Calculated properties

r2SCAN ΔSCF on HSE06 geometries gives an O atom (bonded to 1 Zn at 1.99 Å and 2 In at 2.04 Å; 3.5 Å from the defect's centre; 1.2 Å into the amorphous InGaZnO4 from the interface) at an O vacancy with added H (charge +1; 1.3 Å into the amorphous SiO2 from the interface) in a stack of amorphous SiO2 on an amorphous InGaZnO4 substrate (remark: atoms' shifts narrowly missed their lab check; one small model of the interface; includes a wider rearrangement of the stack; atoms move off their sites; the passivant doesn't stay bonded at the defect; a lower structure may be missing) an O 1s core-level shift relative to the same atom in the defect-free structure of 0.07 eV. HSE06 ΔSCF on r2SCAN geometries gives a pair made of Ba incorporated on the Hf sublattice and Nb incorporated on the Hf sublattice in monoclinic HfO2 (charge -1, atom: O with 1 Nb at 1.87 Å, 1 Hf at 2.13 Å and 1 Ba at 2.59 Å, 1.9 Å from the defect) (remark: such values missed their lab check) an oxygen 1s core-electron binding energy minus its value at the same site in the defect-free lattice of -0.06 eV and an O 1s core-level shift with respect to the site-averaged pristine bulk value of -0.32 eV.